Computed values

- bare non-crystalline Al2O3, one impact of a neutral 50 eV Ar atom, incident along the normal, on a line that passes 0.83 Å from O 1.5 Å below the top and 1.21 Å from Al 1.9 Å below the top, slab at 0 K, depths below the host's highest atom, negative above it: r²SCAN molecular dynamics (remark: one trajectory, not a mean; a learned potential made the glass) depth coordinate of the projectile at time 0.8 fs -1.77 Å, depth coordinate of the projectile at time 5 fs -1.12 Å, depth coordinate of the projectile at time 9.2 fs -0.48 Å, depth coordinate of the projectile at time 13.5 fs 0.15 Å, depth coordinate of the projectile at time 17.1 fs 0.60 Å, depth coordinate of the projectile at time 19.1 fs 0.82 Å